MoO(SO4) in P21/m, temperature: 100
functional: Boltzmann equation in the hybrid HSE06
remark: without scattering by spins
average κL at 100 K (HSE06, BTE): 11.09 W m⁻¹ K⁻¹
lowest directional lattice thermal conductivity at 100 K from the Boltzmann transport equation with HSE06: 6.68 W m⁻¹ K⁻¹
ratio of κL along the most conductive direction to that along the least conductive at 100 K (Boltzmann transport, HSE06): 2.31